First-principles data

| compound | system | theory | remark | result |
|---|---|---|---|---|
| t-HfO2:Y (P42/nmc) with 6.25% Y on the cation sublattice and 1.56% charge-compensating V_O on the O sublattice | clamped to the polar phase's (111) plane at -1% biaxial strain, in its own lowest orientation, one quasi-random Hf30Y2O63 cell | PBEsol | the same calculation in r2SCAN+rVV10 missed its lab check; the tetragonal cell is distorted, and is tetragonal only on average | ε_r^S (static, mean) 30.8; static relative permittivity perpendicular to the film plane, strain held fixed, 4-fold axis inclined about 55° to the normal 30.4; lowest principal static dielectric constant at constant strain 21.7; intermediate principal static dielectric constant at constant strain 32.7; largest principal low-frequency dielectric constant, clamped (fixed strain) 38.1 |
| HfO2 in the P21/c phase with Zr/(total cations) = 25% and the dopants filling adjacent cation sheets one at a time perpendicular to the polar cell's a axis | stress-free, Hf24Zr8O64 cell | r2SCAN | - | ε_r^S (static, mean) 18.2; lowest principal static dielectric constant at constant strain 15.0; intermediate principal static dielectric constant at constant strain 18.9; largest principal low-frequency dielectric constant, clamped (fixed strain) 20.8 |
| rutile-phase TiO2 | (100) film strained 25% of the way to the lattice of RuO2, space group Pnnm, the ideal rutile cell's axes, single domain at 0 K and fixed strain | LDA | the same calculation in r2SCAN+rVV10 missed its lab check; functionals disagree on whether it's polar; undoped rutile TiO2 comes out much too soft | mean static dielectric constant ε_0 393; static out-of-plane permittivity 258; static dielectric constant ε_0 in the a direction 258; ε_b(0) 243; c-axis static κ 680 |
| rutile TiO2 with 2 Al for Ti and 1 O vacancy in 16 formula units | lowest arrangement found, (101) film at 0% biaxial strain, space group Cm, the ideal rutile cell's axes, single domain at 0 K and fixed strain | PBEsol | the same calculation in r2SCAN+rVV10 missed its lab check; functionals give different space groups; for one orientation of the dopants; the cell is polar, so this may be a frozen ferroelectric's response; undoped rutile TiO2 comes out much too soft | mean static dielectric constant ε_0 171; static out-of-plane permittivity 252; static dielectric constant ε_0 in the a direction 115; ε_b(0) 115; c-axis static κ 284 |
| monoclinic P21/c HfO2 with 3.12% cation-site Mg doping and 1.56% of O sites vacant for charge compensation | clamped to the polar phase's (111) plane at -1% biaxial strain, in its own lowest orientation, one quasi-random Hf31MgO63 cell | r2SCAN+rVV10 | not checked against measurements; the monoclinic phase is strongly distorted | ε_r^S (static, mean) 21.7; clamped out-of-plane static permittivity, long axis ≈55° and twofold axis ≈55° from the film normal, normal within its acute angle 19.5; mean electronic dielectric constant 4.50; lowest principal static dielectric constant at constant strain 14.8; intermediate principal static dielectric constant at constant strain 20.5; largest principal low-frequency dielectric constant, clamped (fixed strain) 29.7 |
| perovskite-type SrTiO3 co-doped on the Ti sublattice with 1 Ga and 1 Ta per 8 formula units | lowest arrangement found, stress-free, space group R3, pseudocubic axes a ≤ b ≤ c, single domain at 0 K and fixed strain | r2SCAN+rVV10 with PBEsol's Born charges and ε∞ | this method missed its lab check; functionals disagree over twofold along one direction; functionals disagree on whether it's polar; the cell is polar, so this may be a frozen ferroelectric's response; omits the quantum motion that keeps real SrTiO3 non-polar | mean static dielectric constant ε_0 256; static dielectric constant ε_0 in the a direction 256; ε_b(0) 256; c-axis static κ 256 |
| Pca2_1 HfO2:Si with 3.12% Si on the cation sublattice and 1.56% uncompensated O vacancies on the O sublattice | stress-free, one quasi-random Hf31SiO63 cell | PBEsol | not checked against measurements | ε_r^S (static, mean) 22.7; mean electronic dielectric constant 5.35; ε_a at fixed strain (static, long axis) 20.0; static dielectric constant along b at fixed strain 25.0; static dielectric constant along the polar c axis at fixed strain 23.1 |
| anatase TiO2 with 4 interstitial H and 1 Ti vacancy in 8 formula units | lowest arrangement found, stress-free, space group P1, the ideal anatase cell's axes a ≤ b, single domain at 0 K and fixed strain | PBEsol | the same calculation in r2SCAN+rVV10 missed its lab check | mean static dielectric constant ε_0 38.1; static dielectric constant ε_0 in the a direction 48.3; ε_b(0) 46.5; c-axis static κ 19.6 |
| polar orthorhombic Hf0.5Zr0.5O2 (space group 29) with cation-site Mg at 3.12% and compensating O vacancies on 1.56% of the O sublattice | (111) film at -1% biaxial strain, one quasi-random Zr16Hf15MgO63 cell | r2SCAN | not checked against measurements | ε_r^S (static, mean) 22.9; static dielectric constant perpendicular to the film plane at constant strain 23.9; mean electronic dielectric constant 4.81; ε_a at fixed strain (static, long axis) 19.8; static dielectric constant along b at fixed strain 24.3; static dielectric constant along the polar c axis at fixed strain 24.7 |
| P42/nmc tetragonal Hf0.5Zr0.5O2 containing 6.25% tin on the metal sites | clamped to the polar phase's (111) plane at 0% biaxial strain, in its own lowest orientation, one quasi-random Hf15Zr15Sn2O64 cell | PBEsol | the same calculation in r2SCAN+rVV10 missed its lab check | ε_r^S (static, mean) 71.4; static relative permittivity perpendicular to the film plane, strain held fixed, 4-fold axis inclined about 55° to the normal 79.9; lowest principal static dielectric constant at constant strain 19.4; intermediate principal static dielectric constant at constant strain 81.9; largest principal low-frequency dielectric constant, clamped (fixed strain) 113.0 |
| polar orthorhombic (Pca21) ZrO2 with N on 3.12% of the anion sites and compensating vacancies on 1.56% of the O sites | stress-free, Zr32O61N2 cell | HSE06 | - | ε_r^S (static, mean) 24.6; ε_a at fixed strain (static, long axis) 21.2; static dielectric constant along b at fixed strain 25.7; static dielectric constant along the polar c axis at fixed strain 27.0 |
| 8-formula-unit perovskite CaTiO3 cell containing 2 Ta in place of Ti and 1 vacant Ca site | lowest arrangement found, stress-free, space group P1, pseudocubic axes a ≤ b ≤ c, single domain at 0 K and fixed strain | LDA | the same calculation in r2SCAN+rVV10 missed its lab check; the cell is polar, so this may be a frozen ferroelectric's response; r2SCAN+rVV10 overestimates undoped CaTiO3's permittivity | mean static dielectric constant ε_0 81.2; static dielectric constant ε_0 in the a direction 96.8; ε_b(0) 93.6; c-axis static κ 53.2 |
| (Bi, Ta) co-doped anatase TiO2 (1 Bi_Ti + 1 Ta_Ti in 8 f.u.) | lowest arrangement found, stress-free, space group P1, the ideal anatase cell's axes a ≤ b, single domain at 0 K and fixed strain | r2SCAN+rVV10 with PBEsol's Born charges and ε∞ | this method missed its lab check; the cell is polar, so this may be a frozen ferroelectric's response | mean static dielectric constant ε_0 43.1; static dielectric constant ε_0 in the a direction 49.3; ε_b(0) 51.7; c-axis static κ 28.3 |
| polar orthorhombic Hf0.5Zr0.5O2 (space group 29) with cation-site Sc at 6.25% and compensating O vacancies on 1.56% of the O sublattice | (111) film at +3% biaxial strain, one quasi-random Hf15Zr15Sc2O63 cell | r2SCAN+rVV10 | not checked against measurements | ε_r^S (static, mean) 29.3; static dielectric constant perpendicular to the film plane at constant strain 27.9; mean electronic dielectric constant 4.82; ε_a at fixed strain (static, long axis) 21.4; static dielectric constant along b at fixed strain 30.1; static dielectric constant along the polar c axis at fixed strain 36.3 |
| monoclinic P21/c HfO2 with 3.12% cation-site Ca doping and 1.56% of O sites vacant for charge compensation | clamped to the polar phase's (111) plane at +1% biaxial strain, in its own lowest orientation, one quasi-random Hf31CaO63 cell | PBEsol | not checked against measurements | ε_r^S (static, mean) 19.0; out-of-plane static permittivity at fixed strain, long axis about 55° and twofold axis about 55° from the film normal, with the normal inside the obtuse monoclinic angle 20.6; mean electronic dielectric constant 5.07; lowest principal static dielectric constant at constant strain 16.3; intermediate principal static dielectric constant at constant strain 19.7; largest principal low-frequency dielectric constant, clamped (fixed strain) 20.9 |
| TiO2 in the rutile structure with Ta on 1 of the Ti sites and N on 1 of the O sites in 16 formula units | lowest arrangement found, stress-free, space group Cm, the ideal rutile cell's axes a ≤ b, single domain at 0 K and fixed strain | r2SCAN+rVV10 with PBEsol's Born charges and ε∞ | this method missed its lab check; functionals disagree over twofold along one direction; functionals disagree on how polar it is; the cell is polar, so this may be a frozen ferroelectric's response; undoped rutile TiO2 comes out much too soft | mean static dielectric constant ε_0 287; static dielectric constant ε_0 in the a direction 240; ε_b(0) 240; c-axis static κ 380 |
| monoclinic (P21/c) ZrO2 with Ti on 12.5% of the cation sites | clamped to the polar phase's (111) plane at 0% biaxial strain, in its own lowest orientation, one quasi-random Zr28Ti4O64 cell | r2SCAN | not checked against measurements; the monoclinic phase is strongly distorted | ε_r^S (static, mean) 31.4; clamped out-of-plane static permittivity, long axis ≈55° and twofold axis ≈55° from the film normal, normal within its acute angle 28.4; mean electronic dielectric constant 5.02; lowest principal static dielectric constant at constant strain 18.9; intermediate principal static dielectric constant at constant strain 32.1; largest principal low-frequency dielectric constant, clamped (fixed strain) 43.1 |
| t-ZrO2:Be (P42/nmc) with 3.12% Be on the cation sublattice and 1.56% charge-compensating V_O on the O sublattice | clamped to the polar phase's (111) plane at +2% biaxial strain, in its own lowest orientation, one quasi-random Zr31BeO63 cell | r2SCAN | the same calculation in r2SCAN+rVV10 missed its lab check; the tetragonal cell is distorted, and is tetragonal only on average | ε_r^S (static, mean) 34.1; static relative permittivity perpendicular to the film plane, strain held fixed, 4-fold axis inclined about 55° to the normal 26.3; lowest principal static dielectric constant at constant strain 20.5; intermediate principal static dielectric constant at constant strain 31.0; largest principal low-frequency dielectric constant, clamped (fixed strain) 50.7 |
| t-phase (P42/nmc) ZrO2 with 12.5% Ce substitution on the cation sublattice in a clustered, adjacent-site configuration | stress-free, Zr28Ce4O64 cell | HSE06 | the same calculation in r2SCAN+rVV10 missed its lab check | ε_r^S (static, mean) 55.4; lowest principal static dielectric constant at constant strain 19.8; intermediate principal static dielectric constant at constant strain 72.5; largest principal low-frequency dielectric constant, clamped (fixed strain) 73.9 |
| P21/c monoclinic phase of ZrO2 with Ti dopants occupying 25% of cation sites | stress-free, one quasi-random Zr24Ti8O64 cell | LDA | - | ε_r^S (static, mean) 23.3; lowest principal static dielectric constant at constant strain 17.7; intermediate principal static dielectric constant at constant strain 24.4; largest principal low-frequency dielectric constant, clamped (fixed strain) 27.7 |
| t-HfO2:Er (P42/nmc) with 6.25% Er on the cation sublattice and 1.56% charge-compensating V_O on the O sublattice | clamped to the polar phase's (111) plane at 0% biaxial strain, in its own lowest orientation, one quasi-random Hf30Er2O63 cell | PBEsol | the same calculation in r2SCAN+rVV10 missed its lab check; the tetragonal cell is distorted, and is tetragonal only on average | ε_r^S (static, mean) 34.6; static relative permittivity perpendicular to the film plane, strain held fixed, 4-fold axis inclined about 55° to the normal 31.1; lowest principal static dielectric constant at constant strain 22.0; intermediate principal static dielectric constant at constant strain 34.7; largest principal low-frequency dielectric constant, clamped (fixed strain) 47.2 |
| monoclinic P21/c HfO2 with 6.25% cation-site La doping and 1.56% of O sites vacant for charge compensation | clamped to the polar phase's (001) plane at +2% biaxial strain, in its own lowest orientation, one quasi-random Hf30La2O63 cell | LDA | not checked against measurements | ε_r^S (static, mean) 18.3; static relative permittivity perpendicular to the film, strain fixed, long and twofold axes in-plane 20.9; mean electronic dielectric constant 4.95; lowest principal static dielectric constant at constant strain 15.4; intermediate principal static dielectric constant at constant strain 18.4; largest principal low-frequency dielectric constant, clamped (fixed strain) 20.9 |
| Ta,N-codoped polar orthorhombic ZrO2 (Pca2₁) with Ta on 12.5% of cation sites and N on 6.25% of anion sites | stress-free, one quasi-random Zr28Ta4O60N4 cell | r2SCAN+rVV10 | - | ε_r^S (static, mean) 26.4; ε_a at fixed strain (static, long axis) 22.2; static dielectric constant along b at fixed strain 27.5; static dielectric constant along the polar c axis at fixed strain 29.3 |
| O-deficient, N-doped tetragonal HfO2 (P42/nmc) with 3.12% N on anion sites and 1.56% compensating vacancies on O sites | clamped to the polar phase's (111) plane at +2% biaxial strain, in its own lowest orientation, Hf32O61N2 cell | r2SCAN | the same calculation in r2SCAN+rVV10 missed its lab check; the tetragonal cell is distorted, and is tetragonal only on average | ε_r^S (static, mean) 27.7; static relative permittivity perpendicular to the film plane, strain held fixed, 4-fold axis inclined about 55° to the normal 25.5; lowest principal static dielectric constant at constant strain 20.4; intermediate principal static dielectric constant at constant strain 30.1; largest principal low-frequency dielectric constant, clamped (fixed strain) 32.5 |